{"compound": "a free-standing (001) film of 6 cation layers cut from polar orthorhombic (Pca21) Hf0.5Zr0.5O2", "system": "polar axis c, Hf and Zr in alternate planes, 1×2 cell, with 2 × (OH⁻ added on the positive face and H⁺ added on the negative face), doped with 2 Y for Hf and 1 O vacancy per 53 Å² cell, dopants in the outermost cation layer at the polarization's negative face", "method": "one-shot HSE06 on r2SCAN+rVV10 orbitals and geometries", "remark": "the same calculation in r2SCAN+rVV10 missed its lab check; the doped film is only metastable with the dopants in the middle; includes a lasting rearrangement of the host with the dopants in the middle", "segregation energy from the film's middle (negative if favorable) [eV per Y]": -0.338}